LiSc2TaO6 in R3 (+0.75% biaxial strain in the (0001) plane) was studied in r2SCAN (remark: without LO-TO splitting), where its highest optical phonon frequency at Γ equals 742 cm^-1.